Computed values

Q: What does r²SCAN+rVV10 give for P6/mmm NbB2(0001) on Cmcm CaSO4(001)?
A: The shortest interatomic distance across the interface is 2.18 Å and the dipole-induced potential shift at the interface is 1.21 eV.

Q: What does r²SCAN+rVV10 give for a TiSi2(010) [Fddd]/CuI(110) [F-43m] stack?
A: The shortest interatomic distance across the interface is 2.29 Å and the dipole-induced potential shift at the interface is 0.134 eV.

Q: What does r²SCAN+rVV10 give for a Pd(100) [Fm-3m]/BaTiO3(100) [P4mm] stack?
A: The shortest interatomic distance across the interface is 2.11 Å and the dipole-induced potential shift at the interface is 0.490 eV.

Q: What does r²SCAN+rVV10 give for a NbRh3(110) [Pm-3m]/BN(0001) [P63/mmc] stack?
A: The shortest interatomic distance across the interface is 2.32 Å and the dipole-induced potential shift at the interface is 1.03 eV.

Task: estimate the r²SCAN+rVV10 result for Fm-3m Ag(100) on P63/mmc MgMoN2(10-12), fit 2.
Answer: shortest interatomic distance across the interface 2.29 Å and dipole-induced potential shift at the interface -0.202 eV

Q: What does r²SCAN+rVV10 give for a MoSi2(101) [I4/mmm]/BaZnO2(10-10) [P3121] stack?
A: The shortest interatomic distance across the interface is 1.65 Å and the dipole-induced potential shift at the interface is 2.03 eV.

Task: estimate the r²SCAN+rVV10 result for a PdSi(111) [Pnma]/AlSb(110) [F-43m] stack.
Answer: shortest interatomic distance across the interface 2.53 Å and dipole-induced potential shift at the interface 0.103 eV

Task: estimate the r²SCAN+rVV10 result for a Nb2B3(010) [Cmcm]/Cu3NbSe4(110) [P-43m] stack.
Answer: shortest interatomic distance across the interface 2.20 Å and dipole-induced potential shift at the interface -1.27 eV

Task: estimate the r²SCAN+rVV10 result for an YNi2(111) [Fd-3m]/CaPdF6(01-12) [R-3] stack.
Answer: shortest interatomic distance across the interface 1.97 Å

Q: What does r²SCAN+rVV10 give for a PtAl(110) [P213]/SnF3(110) [Fm-3m] stack?
A: The shortest interatomic distance across the interface is 1.69 Å and the dipole-induced potential shift at the interface is -0.190 eV.

Task: estimate the r²SCAN+rVV10 result for a Co2MnGe(110) [Fm-3m]/Na2Se(110) [Fm-3m] stack, fit 2.
Answer: shortest interatomic distance across the interface 2.47 Å and dipole-induced potential shift at the interface 2.09 eV

Task: estimate the r²SCAN+rVV10 result for Fm-3m Ag(111) on P-31m InSiTe3(0001).
Answer: shortest interatomic distance across the interface 2.82 Å and dipole-induced potential shift at the interface -0.0711 eV

Task: estimate the r²SCAN+rVV10 result for an ErMg(110) [Pm-3m]/ZnSnF6(01-12) [R-3] stack.
Answer: shortest interatomic distance across the interface 1.95 Å and dipole-induced potential shift at the interface -2.55 eV

Q: What does r²SCAN+rVV10 give for a Ta(110) [Im-3m]/Ga2O3(100) [C2/m] stack?
A: The shortest interatomic distance across the interface is 2.06 Å and the dipole-induced potential shift at the interface is 0.870 eV.

Q: What does r²SCAN+rVV10 give for a ZrSi(111) [Cmcm]/BaCu2O2(112) [I41/amd] stack?
A: The shortest interatomic distance across the interface is 1.78 Å and the dipole-induced potential shift at the interface is 0.524 eV.

Q: What does r²SCAN+rVV10 give for a Ta5Si3(110) [I4/mcm]/In6S7(001) [P21/m] stack?
A: The shortest interatomic distance across the interface is 2.43 Å and the dipole-induced potential shift at the interface is -0.618 eV.

Task: estimate the r²SCAN+rVV10 result for a Ti3B4(001) [Immm]/Li2Te(110) [Fm-3m] stack, fit 2.
Answer: shortest interatomic distance across the interface 2.82 Å and dipole-induced potential shift at the interface 0.883 eV

Task: estimate the r²SCAN+rVV10 result for a TaMoN(001) [P4/nmm]/ZnS(110) [F-43m] stack.
Answer: shortest interatomic distance across the interface 2.65 Å and dipole-induced potential shift at the interface -1.96 eV

Task: estimate the r²SCAN+rVV10 result for an Au(111) [Fm-3m]/CsPbF3(100) [Pm-3m] stack.
Answer: shortest interatomic distance across the interface 3.03 Å and dipole-induced potential shift at the interface 0.796 eV

Task: estimate the r²SCAN+rVV10 result for a Nb(111) [Im-3m]/HfO2(111) [Fm-3m] stack.
Answer: shortest interatomic distance across the interface 2.06 Å and dipole-induced potential shift at the interface 0.137 eV

Q: What does r²SCAN+rVV10 give for a Nb6C5(110) [C2/m]/Ge2Sb2Te5(0001) [P-3m1] stack?
A: The shortest interatomic distance across the interface is 2.84 Å and the dipole-induced potential shift at the interface is -1.05 eV.

Q: What does r²SCAN+rVV10 give for a MoO2(10-1) [P21/c]/ZrO2(110) [Fm-3m] stack, fit 3?
A: The shortest interatomic distance across the interface is 1.83 Å and the dipole-induced potential shift at the interface is 2.65 eV.

Task: estimate the r²SCAN+rVV10 result for a TiN(100) [Fm-3m]/NdN(100) [Fm-3m] stack.
Answer: shortest interatomic distance across the interface 1.87 Å and dipole-induced potential shift at the interface 0.0413 eV

Q: What does r²SCAN+rVV10 give for a SmRh(100) [Pm-3m]/KBr(100) [Fm-3m] stack?
A: The shortest interatomic distance across the interface is 2.61 Å and the dipole-induced potential shift at the interface is 1.84 eV.

Q: What does r²SCAN+rVV10 give for a Ti2GaN(10-11) [P63/mmc]/Cu2CdSiTe4(001) [I-42m] stack?
A: The shortest interatomic distance across the interface is 2.51 Å and the dipole-induced potential shift at the interface is -0.314 eV.

Task: estimate the r²SCAN+rVV10 result for a Mg(10-11) [P63/mmc]/La2O3(110) [Ia-3] stack.
Answer: shortest interatomic distance across the interface 1.95 Å and dipole-induced potential shift at the interface 2.40 eV

Q: What does r²SCAN+rVV10 give for Pnma Co2Si(101) on Pm-3m Ca3PN(110)?
A: The shortest interatomic distance across the interface is 1.72 Å and the dipole-induced potential shift at the interface is 2.84 eV.

Task: estimate the r²SCAN+rVV10 result for Fm-3m Au(111) on R-3m Bi4Te3(10-14).
Answer: shortest interatomic distance across the interface 2.71 Å and dipole-induced potential shift at the interface 0.905 eV

Task: estimate the r²SCAN+rVV10 result for an Ag(100) [Fm-3m]/Sc2Si2O7(110) [C2/m] stack, fit 3.
Answer: shortest interatomic distance across the interface 2.40 Å and dipole-induced potential shift at the interface 0.266 eV

Q: What does r²SCAN+rVV10 give for a Xe(111) [Fm-3m]/Si(111) [Fd-3m] stack, fit 2?
A: The shortest interatomic distance across the interface is 3.74 Å.

Q: What does r²SCAN+rVV10 give for a LaZn(100) [Pm-3m]/GeSe(100) [Pnma] stack, fit 3?
A: The shortest interatomic distance across the interface is 2.38 Å and the dipole-induced potential shift at the interface is -0.868 eV.

Q: What does r²SCAN+rVV10 give for an YCu5(0001) [P6/mmm]/CdS(111)A [F-43m] stack?
A: The shortest interatomic distance across the interface is 2.71 Å and the dipole-induced potential shift at the interface is -0.798 eV.